Simulation summary

Formula	Case	Functional	Remark	Result
amorphous InGaZnO4 (cooled at 270 K/ps)	In atom (neighbours O at 2.13, 2.18, 2.19, 2.21 and 2.22 Å; nearest metal Zn at 3.12 Å; 2.1 Å from the defect) at an O vacancy (charge +1; the missing O was bonded to 1 In, 1 Ga and 2 Zn; nearest metals Ga at 1.8 Å, In at 2.1 Å, Zn at 2.3 Å, Zn at 2.5 Å and In at 3.6 Å)	r²SCAN	a learned potential made the glass; this form is never the stable one in HSE06	integrated s spin density within the atom's PAW sphere 0.023 electrons; p contribution to the atom's net spin in its projector augmented-wave (PAW) sphere 0.024 electrons; d spin density integrated over the atom's PAW sphere 0.010 electrons
a-SiO2 (4.1 Si-CH3/nm²)	surface Si atom (bonded to 3 O, and to O of the adsorbate; 2.0 Å below the adsorbate-free surface's top heavy atom) beside reacted HCOOH (turned into C2H5O2 (with CH3 from the slab, on Si)), coverage 0.69 per nm²	r2SCAN ΔSCF on r2SCAN+rVV10 geometries	its lab check passed, but had no case like this; one small patch, and a learned potential made the glass; other products may be lower	Si 2p3/2 BE (vs. E_vac of the adsorbate-free surface, one-point calibration to experiment) 108.00 eV; Si 2p3/2 binding energy shift relative to the substrate peak -0.09 eV; Si 2p3/2 CLS in the initial-state approximation, relative to the substrate peak -0.11 eV; final-state component of the Si 2p3/2 CLS (referenced to the substrate line) 0.02 eV